1. C2H4 adsorbed on bare θ-TaN(0001), ending in Ta, coverage 1.12 per nm², intact: rev-vdW-DF2 (remark: the surface is metastable, as it has a lower form) shortest bond length between an C atom of the adsorbate and an Ta atom of the surface 2.27 Å
2. galena (lead monosulfide), aluminum interstitial defect (Alᵢ), in the growth that favours it most, with chemical potentials relative to the elements of -1.29 eV for Al: r2SCAN+rVV10 with HSE06 band edges + a hydrogenic model with r2SCAN's band mass (remark: a lower state may be missing; not checked against measurements) formation energy (charge +2, Fermi level at VBM) 0.78 eV, formation energy (charge +1, Fermi level at VBM) 1.57 eV, formation energy (charge 0, Fermi level at VBM) 2.38 eV
3. InMe3 adsorbed on bare monoclinic ZrO2(001), coverage 0.93 per nm², intact: r2SCAN+rVV10 (remark: the surface is metastable, as it has a lower form) net Bader charge of the adsorbate 0.05 e, E_vac(after adsorption) − E_vac(before adsorption) -0.44 eV
4. CsCl-type IrAl(110) / one sheet of graphene / CsCl-type IrAl(110) junction, listed from the bottom up, matched at 4:10:4 surface cells, strained by up to 1.4%, each crystal's close-packed rows turned from the last one's by 6° then 6°, taking the sheet's zigzag rows: r2SCAN+rVV10 (remark: an idealized interface) interlayer spacing (between the lower IrAl and the graphene) 3.57 Å, shortest Al-C distance (between the lower IrAl and the graphene) 3.49 Å, shortest Ir-C distance (between the lower IrAl and the graphene) 3.70 Å
5. C₃≡Si• centre near the nitrided SiO₂/4H-SiC interfaces on the polar faces, 0.7 Å into the 4H-SiC from interface 1, the Si face, (0001), of 4H-SiC against nitrided SiO2, total charge -1, reaction: Si-H + H in a bond of the channel → bare Si + H2: r2SCAN + harmonic transition-state theory (remark: one path at one site in one model; only one step of a longer route, starting from an intermediate; only H's modes are counted; no tunnelling; the same calculation in HSE06 missed its lab check) forward H/D kinetic isotope effect at 125 °C 1.7, forward H/D kinetic isotope effect at 400 °C 1.5, KIE (kH/kD) of the reverse reaction at 125 °C 1.9, KIE (kH/kD) of the reverse reaction at 400 °C 1.9
6. amorphous gallium-zinc oxide (1:1 Ga:Zn), Zn atom (bonded to 3 O; to 4 O without the defect; 2.27 Å from the defect) at an O vacancy (charge +2; the missing O was bonded to 4 Zn; nearest metals Zn at 2.3 Å, Zn at 2.5 Å, Zn at 2.7 Å, Zn at 2.7 Å and Ga at 3.3 Å): LAK on r2SCAN geometries (remark: such values missed their lab check; a learned potential made the glass) ⁶⁷Zn quadrupole coupling constant (C_Q) 51.7 MHz
7. zinc on the aluminum site near the interface of a-Al₂O₃ on a-InGa₃Zn₂O₈, 0.7 Å into the amorphous Al2O3 from interface 1, at a site bonded to 6 O: TASK (remark: one site in one model; involves a charge at which the stack's own anions bond to each other; not converged with the cell's size; the same calculation in HSE06 missed its lab check) effective correlation energy U for defect charge q = 0 0.87 eV
8. gas-phase dissociative electron attachment e⁻ + Mo(NtBu)Cl → MoCl + NtBu⁻: CCSD(T)//ωB97X-D3(BJ) (remark: not checked against measurements; some of this molecule's thresholds have a large triples correction) thermodynamic threshold (T = 0 K) 4.66 eV
9. AlMo₃ (No. 223), lithium atom occupying a molybdenum lattice site (LiMo): PBEsol on r2SCAN geometries (remark: not checked against measurements) dissolution energy of Li with elemental bulk Li and Mo as reference states 1.84 eV
10. *CH₃CH₂OH → *CH₃CHOH + *H on Ru(0001) predosed with fluorine to 11.8 atoms nm⁻², 1.02 nm² cell: RPBE//rev-vdW-DF2 (remark: any barrier to entering the layer is left out) transition-state energy referenced to the vapour-phase reactant 1.74 eV
11. amorphous phase of LaAlO₃, one N2 molecule, at one cell's bottleneck, in a ring of 2 Al, 2 La and 4 O atoms, centred 1.66 Å from the nearest atom of the undisturbed glass, closest contact N to O 2.46 Å: r2SCAN+rVV10 (remark: a learned potential made the glass; bonds of the glass change; a lower path may be missing) hopping distance for the barrier crossing 2.8 Å, maximum displacement of any glass atom between the initial and final states of the hop 1.1 Å, ETS − E(shallower site) for that single hop at coarser settings 0.14 eV, saddle-point energy of that single hop relative to its lower-energy endpoint (lower-precision settings) 1.91 eV
12. monoclinic hafnium(IV) oxide (No. 14), copper interstitial defect next to a magnesium atom occupying a hafnium lattice site (Cuᵢ–Mg_Hf), charge +2, spin 1/2, about C1 symmetry, nucleus: O with 2 Hf at 2.12 to 2.17 Å and 1 Mg at 2.15 Å, with the most spin: r2SCAN on HSE06 geometries (remark: in a test radical the isotropic part was over 25% off the all-electron value) isotropic hyperfine interaction with the oxygen-17 nucleus -82.8 MHz, uniaxial hyperfine constant b of the oxygen-17 nucleus (A∥ = a + 2b) -105 MHz
13. wurtzite aluminium nitride, hydrogen interstitial defect next to a scandium atom occupying an aluminum lattice site (Hᵢ–Sc_Al), net spin 0 μB at charge +1 and 1 μB at charge 0, in a metastable form at charge 0: r2SCAN + one-dimensional multiphonon theory with HSE06 coupling (remark: one charge is never the lowest (negative U); such values missed their lab check badly, and real capture can be far faster) direct NMP electron capture cross section, 300 K, charge state +1 8e-14 cm²
14. a single Co adatom at an A step (with a square microfacet) of Rh(111): RPBE (remark: the same calculation in r2SCAN+rVV10 missed its lab check on metal adatoms) step-foot adsorption energy, E_ads = E(slab+atom) − E(slab) − E(atom) -4.070 eV
15. 4H-carborundum (No. 186), missing silicon atom next to a sulfur atom occupying a carbon lattice site (VSi–SC), 4H polytype, charge -1, spin 1/2, on the hexagonal site of C and the quasi-cubic site of Si, about C1 symmetry: r2SCAN on HSE06 geometries net spin magnetization summed over all C sites 0.93 electrons, net spin magnetization summed over all S sites 0.02 electrons, net spin magnetization summed over all Si sites 0.05 electrons
16. heavily doped ZnSe (F-43m) with 1.56% substitution of Zn by Al ([Al] = 3.4×10²⁰ cm⁻³), periodic array of neutral dopants, at the undoped r2SCAN lattice, no spin-orbit coupling: LAK on r2SCAN geometries (remark: the same calculation in HSE06 missed its lab check) Fermi level position above the VBM 3.106 eV, doping-induced increase in optical bandgap 0.858 eV, electron optical effective mass 0.314 m₀, bare plasma frequency ωp 1.23 eV
17. α-aluminum(III) oxide (No. 167), nickel interstitial defect (Niᵢ), charge -1, spin 1/2, about C1 symmetry, nucleus: O with 3 Al at 1.82 to 1.90 Å and 1 Ni at 1.97 Å, 1.97 Å from the atom with the most spin: PBEsol on HSE06 geometries (remark: this charge is never the stable one) isotropic hyperfine interaction with the oxygen-17 nucleus -144 MHz, uniaxial hyperfine constant b of the oxygen-17 nucleus (A∥ = a + 2b) -16.7 MHz, ¹⁷O quadrupole coupling constant 2.35 MHz, atomic spin population (Voronoi partitioning) 0.111 electrons
18. luzonite Ga₀.₇₅Al₀.₂₅As (No. 215), gold atom occupying a gallium lattice site (AuGa), an ordered alloy: G₀W₀@r2SCAN + r2SCAN relaxation energies (remark: spin-orbit coupling matters here, and is left out; less sure for a partly filled d or f shell; not converged with the cell's size; not checked against measurements) ε(1−/2−) − Ev 0.89 eV
19. InP (F-43m), recoiling P atom, bonded to 4 In, 144-atom cell at 0 K, kicked along [0.17 -1 0.01], 48° from pointing at a bonded neighbour, on a line that passes 1.7 Å from the In atom 4.6 Å ahead: r2SCAN molecular dynamics peak kinetic energy of any non-PKA atom (6.91 eV recoil) 0.8 eV, peak kinetic energy of any non-PKA atom (8.29 eV recoil) 0.9 eV, peak kinetic energy of any non-PKA atom (9.95 eV recoil) 0.8 eV, peak kinetic energy of any non-PKA atom (11.9 eV recoil) 1.0 eV, peak kinetic energy of any non-PKA atom (14.3 eV recoil) 1.7 eV, peak kinetic energy of any non-PKA atom (15.7 eV recoil) 1.7 eV
20. ordered Hf₀.₅Zr₀.₅O₂ (No. 7), yttrium atom occupying a hafnium lattice site next to a tungsten atom occupying a hafnium lattice site (YHf–WHf), polar orthorhombic phase, Hf and Zr in alternate (001) planes, charge +1, atom: W with 7 O at 1.82 to 2.20 Å, part of the defect: r²SCAN ground-state Bader charge of W 3.04 e
21. diamond (carbon), NV center (VC–NC), net spin 2 μB at charge -1 and 1 μB at charge -2: DD-r2SCAN (remark: from an extrapolated curve; such barriers missed their lab check, and real ones can be far lower) Eb,n (classical, CC diagram, q = -1 before capture) 0.32 eV
22. amorphous indium-zinc oxide (1:5 In:Zn), Zn atom (bonded to 4 O; 3.35 Å from the defect) at interstitial H (charge -1; as H on metal; nearest metals Zn at 1.6 Å, Zn at 1.9 Å, Zn at 2.1 Å, Zn at 3.0 Å and Zn at 3.1 Å): HSE06 on r2SCAN geometries (remark: such values missed their lab check; a learned potential made the glass; usually not the lowest form at this charge) ⁶⁷Zn quadrupole coupling constant (C_Q) -20.8 MHz
23. SiH₃N(CH₃)₂(ads) → SiH₂N(CH₃)₂(ads) + H(ads) on Si-terminated IrSi(011), axes b < a < c, at an Ir precoverage of 19.1 nm⁻², 1.57 nm² cell: optB88-vdW//rev-vdW-DF2 (remark: the same calculation in rev-vdW-DF2 missed its lab check on clean surfaces' barriers; the saddle is mainly another motion than the bond's breaking) transition-state energy referenced to the vapour-phase reactant -1.56 eV
24. interstitial O near the a-HfO₂/a-InGaZnO₄ interface, 0.8 Å into the amorphous HfO2 from interface 2, bonded to 1 Hf + 1 In + 1 O at charge 0, bonded to 3 Hf + 1 In at charge -2: TASK (remark: one site in one model; shallow levels aren't counted) lowest-formation-energy charge state with the Fermi level at the valence band edge of amorphous InGaZnO₄ 0.00 e, stable charge q with the Fermi energy at the amorphous InGaZnO₄ conduction-band edge -2 e
25. gas-phase formation of SiI₄ and HF from SiFI₃ and HI by protonolysis: ωB97M-V//ωB97X-D3(BJ) ratio of the Eckart tunneling-corrected to the uncorrected rate constant for the highest TS at 100 °C 1, ratio of the Eckart tunneling-corrected to the uncorrected rate constant for the highest TS at 200 °C 1, ratio of the Eckart tunneling-corrected to the uncorrected rate constant for the highest TS at 300 °C 1, ratio of the Eckart tunneling-corrected to the uncorrected rate constant for the highest TS at 400 °C 1
26. surface reaction HCHO_ads → HCO_ads + H_ads on Mo(110) with 2.7 × 10¹⁴ cm⁻² of preadsorbed CH₂CHCH₂, 1.12 nm² cell: rev-vdW-DF2 (remark: this method missed its lab check on clean surfaces' barriers) energy barrier for the surface reaction from the adsorbed initial state 0.46 eV, ETS − E(separately adsorbed products) 1.08 eV, difference in gas-referenced transition-state energy between the covered and clean surfaces (covered − clean) 0.24 eV
27. gaseous NF2Br, name: bromodifluoroamine: ωB97M-V//ωB97X-D3(BJ) Br 4p contribution to the orbital occupied by the extra electron in the fragmented anion 97 %, √⟨r²⟩ for the orbital holding the added electron in the fragmented anion 1.4 Å
28. heavily doped GaAs (F-43m) with 3.12% substitution of Ga by Mn ([Mn] = 6.9×10²⁰ cm⁻³), periodic array of neutral dopants, at the undoped r2SCAN lattice, site symmetry -43m, no spin-orbit coupling: TASK on r2SCAN geometries (remark: the same calculation in HSE06 missed its lab check) theoretical change in Eg with doping (host-like valence edge to host-like conduction edge) -0.027 eV
29. amorphous indium-zinc oxide (1:2 In:Zn), O atom (neighbours Zn at 2.00 Å (which has 4 O), Zn at 2.05 Å (4 O), In at 2.20 Å (6 O), In at 2.22 Å (5 O)), defect-free, quenched sample 7, 1 eV broadening, energy scale calibrated to ZnO's measured peak: r2SCAN with half a core hole (remark: such values missed their lab check; a learned potential made the glass) E_onset (O K-edge, σ = 0.25 Mb) 531.34 eV, spectral centroid Ec of the oxygen K-edge absorption in the range 528 to 548 eV 538.61 eV, energy of the 1st of 3 peaks in the oxygen K-edge X-ray absorption spectrum 534.3 eV, photon energy of O K-edge absorption peak 2 of 3 538.3 eV, O K-edge XANES peak position (peak 3 of 3) 542.2 eV
30. β-Si3N4 (P63/m), vanadium (V, which isn't a vacancy) on Si's site, charge 0, spin 1/2, about Cs symmetry, nucleus: Si with 4 N at 1.71 to 1.74 Å, 2.96 Å from the atom with the most spin, mean of 2 alike: DD-PBE0 on HSE06 geometries atomic spin population (Voronoi partitioning) 0.005 electrons
31. rutile tin(IV) oxide (No. 136), carbon atom occupying an oxygen lattice site (CO), charge -1, 1 unpaired electron, no free-carrier scattering, 1e20 defects/cm³: r2SCAN + T-matrix and Boltzmann transport (remark: this method missed its lab check on dopants that give free carriers; the defect's scattering is probably a little low; leaves out scattering by the defect's spin or reorientation) lattice thermal conductivity perpendicular to the c axis at room temperature 37.1 W m-1 K-1, c-axis lattice thermal conductivity κL at room temperature 53.7 W m-1 K-1
32. amorphous indium-gallium oxide (1:2 In:Ga), O atom (bonded to 1 In and 3 Ga; 3.88 Å from the defect) at interstitial H (charge -1; as H on metal; nearest metals In at 1.8 Å, Ga at 1.9 Å, Ga at 2.6 Å, In at 2.7 Å and Ga at 3.2 Å): LAK on r2SCAN geometries (remark: such values missed their lab check; a learned potential made the glass; usually not the lowest form at this charge) ¹⁷O NMR quadrupolar coupling parameter C_Q 2.15 MHz